Calculated properties

We ran DFT-HSE06 on Al on B's site next to Be on B's site in h-BN (P63/mmc) (at the measured lattice, charge +1, spin 1, about C1 symmetry, nucleus: B with 3 N at 1.42 to 1.44 Å, 1.42 Å from the atom with the most spin) and found that its quadrupole coupling eQVzz/h of ¹¹B is 3.84 MHz, its field-gradient asymmetry η is 0.11, its net spin on the atom (in its Voronoi cell) is 0.000 electrons, its net s spin on the atom (in its PAW sphere) is -0.005 electrons and its net p spin on the atom (in its PAW sphere) is -0.011 electrons.